First-principles data

r2SCAN, from the Fermi surface gives VW2B4 (vanadium tungsten boride) (space group Immm) a mean plasma frequency of 5.78 eV.

r2SCAN, from the Fermi surface gives LaBeSiH (space group P4/nmm) a mean plasma frequency of 2.56 eV.

r2SCAN, from the Fermi surface predicts that FeSi-type ZrSb has a mean plasma frequency of 3.82 eV.

r2SCAN+rVV10, from the Fermi surface gives Y8Ru4N3 (yttrium ruthenium nitride) (space group P4/mmm) a mean plasma frequency of 4.02 eV.

r2SCAN, from the Fermi surface gives MoMn2B4 (molybdenum manganese boride) (space group Immm) a mean plasma frequency of 4.54 eV.

r2SCAN+rVV10, from the Fermi surface gives ReAlB (rhenium aluminum boride) (space group Cmcm) a mean plasma frequency of 4.48 eV.

r2SCAN, from the Fermi surface gives LiTi3O4 (space group Pm-3m) a mean plasma frequency of 5.35 eV.

r2SCAN+rVV10, from the Fermi surface predicts that Hf2InN (hafnium indium nitride) (space group P6_3/mmc) has a mean plasma frequency of 4.08 eV.